OTeZr (space group P4/nmm), wavelength: 589 by HSE06 with independent particles => electronic permittivity by independent particles on HSE06's bands 9.46
Ag₂SSnTe₂ (space group Cmc2₁) by HSE06 with independent particles => electronic permittivity by independent particles on HSE06's bands 8.78, absorption coefficient at 248 nm on HSE06's bands 70.08 per μm